Calculated properties

AlBaGe (P6_3/mmc), neutral germanium vacancy (V_Ge), 48-atom cell, μi = μi(pure element) by PBEsol → E_f 2.4 eV